BaPt2P2 (I4/mmm), neutral P interstitial, 25-atom cell, from the pure elements by r2SCAN+SOC → formation energy 1.71 eV
PbF3 (Fm-3m, no. 225) by r2SCAN+rVV10+SOC → volume 22.5 Å³ per atom